Computed values

Formula  Symmetry  System  Method  Density of states within about 0.4 eV of the Fermi energy [states/eV per atom]
orthorhombic Hf₃MoN₄  Pmn2₁, orthorhombic  Nb_Hf (site 1 of 3), 8.33% Nb doping  r2SCAN+D3(BJ)-ATM  0.330